Compound	Case	Functional	Remark	Base-10 logarithm of the defect diffusivity in cm²/s at 100 °C in the +1 charge state	Base-10 logarithm of the defect diffusivity in cm²/s at 200 °C in the +1 charge state	Base-10 logarithm of the defect diffusivity in cm²/s at 300 °C in the +1 charge state	Base-10 logarithm of the defect diffusivity in cm²/s at 400 °C in the +1 charge state
interstitial H in amorphous InGaZnO4	168-atom sample no. 7	r2SCAN + transition-state theory	a learned potential made the glass; the activation energy is too high, to judge by measurements	-17.6	-14.3	-12.2	-10.7